DFT results

r2SCAN+U run on nickel(II) chromite [I41/amd] finished: electron effective mass in the ab plane = 2.3 mₑ, electron m* (∥ c) = 7.2 mₑ
r2SCAN run on La2MgIn intermetallic [Pmmm] finished: worst-axis resistivity scaling figure of merit ρ_0 × λ = 24.8 ×10⁻¹⁶ Ω m²